Simulation summary

With r²SCAN+rVV10 shifted to the HSE06 gap, we obtain for C5H5BO4 (P2_1/c) a RI at 589 nm (vibration direction 26° from a) of 1.51, a b-axis refractive index at 589 nm of 1.91 and an index of refraction at 589 nm for light polarized 32° from the c-axis of 1.95.
Calculations on V3OF11 (P1) with r²SCAN+U+rVV10 shifted to the HSE06 gap yield a refractive index at 589 nm for light polarized at 46° to b of 1.69, an index of refraction at 589 nm for light polarized 35° from the c-axis of 1.80 and a refractive index at 589 nm for light polarized at 47° to b of 1.95.
With r²SCAN+U shifted to the HSE06 gap, we obtain for Tutton's salt Cs2Ni(SO4)2·6H2O a RI at 589 nm (vibration direction 30° from a) of 1.53, a b-axis refractive index at 589 nm of 1.53 and an index of refraction at 589 nm for light polarized 13° from the c-axis of 1.54. Experimentally, it has a refractive index of 1.5266 (single crystal, at 434 nm, greatest principal value).
With r²SCAN shifted to the HSE06 gap, we obtain for Gd2YTaO7 (gadolinium yttrium tantalum oxide) (Cmcm) a RI at 589 nm (along a) of 2.09, a b-axis refractive index at 589 nm of 2.08 and a refractive index along the c axis at 589 nm of 2.03.
Calculations on C4H8N2O3 (P2_1) with r²SCAN+rVV10 shifted to the HSE06 gap yield a b-axis refractive index at 589 nm of 1.53, an index of refraction at 589 nm for light polarized 14° from the c-axis of 1.66 and a RI at 589 nm (vibration direction 16° from a) of 1.76.
Calculations on NaH3F4 (R-3c) with r²SCAN shifted to the HSE06 gap yield an index of refraction at 589 nm for light polarized perpendicular to the c-axis of 1.33 and a refractive index along the c axis at 589 nm of 1.27.
Calculations on GdClF2 (Cmcm) with r²SCAN shifted to the HSE06 gap yield a RI at 589 nm (along a) of 1.72, a b-axis refractive index at 589 nm of 1.75 and a refractive index along the c axis at 589 nm of 1.66.
Calculations on Ga2Ti2O7 (gallium titanium oxide) (P2_1/c) with r²SCAN shifted to the HSE06 gap yield an index of refraction at 589 nm for light polarized 36° from the c-axis of 1.91, a RI at 589 nm (vibration direction 27° from a) of 2.00 and a b-axis refractive index at 589 nm of 2.02.
Calculations on Rb2SOF4 (Cmcm) with r²SCAN shifted to the HSE06 gap yield a RI at 589 nm (along a) of 1.63, a b-axis refractive index at 589 nm of 1.51 and a refractive index along the c axis at 589 nm of 1.62.
Calculations on Ac2AuIrO8 (actinium gold iridium oxide) (P-1) with r²SCAN shifted to the HSE06 gap yield a RI at 589 nm (vibration direction 27° from a) of 2.24, an index of refraction at 589 nm for light polarized 29° from the c-axis of 2.92 and a refractive index at 589 nm for light polarized at 25° to b of 3.73.
With r²SCAN+rVV10 shifted to the HSE06 gap, we obtain for RbAgPuS3 (rubidium silver plutonium sulfide) (Cmcm) a RI at 589 nm (along a) of 3.51, a b-axis refractive index at 589 nm of 2.40 and a refractive index along the c axis at 589 nm of 4.33.
With r²SCAN+U shifted to the HSE06 gap, we obtain for Li2Fe3P4O14 (P2_1/c) a b-axis refractive index at 589 nm of 1.69, a 589 nm index of refraction with vibration direction approximately normal to (100) of 1.69 and an index of refraction at 589 nm for light polarized 4° from the c-axis of 1.70.
Calculations on CuRaSF (P4/nmm) with r²SCAN shifted to the HSE06 gap yield an index of refraction at 589 nm for light polarized perpendicular to the c-axis of 2.40 and a refractive index along the c axis at 589 nm of 2.21.
With r²SCAN+rVV10 shifted to the HSE06 gap, we obtain for C3H9Li2NO7S (P-1) a refractive index at 589 nm for light polarized at 52° to b of 1.51, an index of refraction at 589 nm for light polarized 34° from the c-axis of 1.56 and a RI at 589 nm (vibration direction 19° from a) of 1.59.
Calculations on ordered Y2Te0.5Se2.5 (C2/m) with r²SCAN+rVV10 shifted to the HSE06 gap yield an index of refraction at 589 nm for light polarized 33° from the c-axis of 2.72, a b-axis refractive index at 589 nm of 2.88 and a RI at 589 nm (vibration direction 15° from a) of 2.89.
Calculations on Na2CeI6 (R-3) with r²SCAN+rVV10 shifted to the HSE06 gap yield an index of refraction at 589 nm for light polarized perpendicular to the c-axis of 2.47 and a refractive index along the c axis at 589 nm of 2.51.
With r²SCAN+rVV10 shifted to the HSE06 gap, we obtain for Tl3Ce2PuS6 (thallium cerium plutonium sulfide) (C2/m) a refractive index (589 nm, nearly ⊥ ab plane) of 2.40, a RI at 589 nm (vibration direction 5° from a) of 2.44 and a b-axis refractive index at 589 nm of 2.47.
With r²SCAN+rVV10 shifted to the HSE06 gap, we obtain for C5H13NO7 (P2_1) a b-axis refractive index at 589 nm of 1.55, an index of refraction at 589 nm for light polarized 20° from the c-axis of 1.56 and a RI at 589 nm (vibration direction 14° from a) of 1.57.
With r²SCAN shifted to the HSE06 gap, we obtain for Li4ReO5 (P-1) a refractive index at 589 nm for light polarized at 51° to b of 1.94, a refractive index at 589 nm for light polarized at 39° to b of 2.21 and a RI at 589 nm (vibration direction 17° from a) of 2.60.
With r²SCAN+U shifted to the HSE06 gap, we obtain for LiMn2O4 (C2/m) a RI at 589 nm (vibration direction 52° from a) of 2.29, an index of refraction at 589 nm for light polarized 19° from the c-axis of 2.42 and a b-axis refractive index at 589 nm of 2.48.
Calculations on Na2Cr2USe6 (C2/m) with r²SCAN shifted to the HSE06 gap yield a refractive index (589 nm, nearly ⊥ ab plane) of 2.42, a b-axis refractive index at 589 nm of 2.92 and a RI at 589 nm (vibration direction 3° from a) of 3.08.
Calculations on Pb2AsF10H (P-1) with r²SCAN+rVV10 shifted to the HSE06 gap yield a refractive index at 589 nm for light polarized at 28° to b of 1.64, a RI at 589 nm (vibration direction 50° from a) of 1.65 and an index of refraction at 589 nm for light polarized 34° from the c-axis of 1.67.
Calculations on BiGeF7 (P21) with r²SCAN shifted to the HSE06 gap yield a b-axis refractive index at 589 nm of 1.59, a RI at 589 nm (vibration direction 32° from a) of 1.60 and an index of refraction at 589 nm for light polarized 42° from the c-axis of 1.61.
With r²SCAN+rVV10 shifted to the HSE06 gap, we obtain for N2O4 (P2_1/c) a refractive index (589 nm, nearly ⊥ ab plane) of 1.64, a b-axis refractive index at 589 nm of 1.88 and a RI at 589 nm (vibration direction 5° from a) of 1.96.
With r²SCAN shifted to the HSE06 gap, we obtain for Li2PtH4 (I4/mmm) an index of refraction at 589 nm for light polarized perpendicular to the c-axis of 2.21 and a refractive index along the c axis at 589 nm of 2.29.
Calculations on Na2CdPtO4 (P2/m) with r²SCAN shifted to the HSE06 gap yield a RI at 589 nm (vibration direction 35° from a) of 2.06, an index of refraction at 589 nm for light polarized 15° from the c-axis of 2.26 and a b-axis refractive index at 589 nm of 2.30.
Calculations on stannite Cu2HgGeS4 (I-42m) with r²SCAN shifted to the HSE06 gap yield an index of refraction at 589 nm for light polarized perpendicular to the c-axis of 3.14 and a refractive index along the c axis at 589 nm of 3.19.
With r²SCAN shifted to the HSE06 gap, we obtain for Ba2FeN2 (barium iron nitride) (C2/m) a RI at 589 nm (vibration direction 62° from a) of 2.96, a b-axis refractive index at 589 nm of 2.97 and an index of refraction at 589 nm for light polarized 25° from the c-axis of 3.33.
With r²SCAN shifted to the HSE06 gap, we obtain for RbBe2PuF8 (rubidium beryllium plutonium fluoride) (R32) an index of refraction at 589 nm for light polarized perpendicular to the c-axis of 1.42 and a refractive index along the c axis at 589 nm of 1.43.
With r²SCAN shifted to the HSE06 gap, we obtain for SrSmCuS3 (strontium samarium copper sulfide) (Pnma) a RI at 589 nm (along a) of 2.61, a b-axis refractive index at 589 nm of 2.61 and a refractive index along the c axis at 589 nm of 2.52.
Calculations on C9H6OS (Pc) with r²SCAN+rVV10 shifted to the HSE06 gap yield a RI at 589 nm (vibration direction 27° from a) of 1.65, an index of refraction at 589 nm for light polarized 32° from the c-axis of 2.12 and a b-axis refractive index at 589 nm of 2.41.
With r²SCAN shifted to the HSE06 gap, we obtain for Na2MgH4 (sodium magnesium hydride) (I4_1/acd) an index of refraction at 589 nm for light polarized perpendicular to the c-axis of 1.78 and a refractive index along the c axis at 589 nm of 1.77.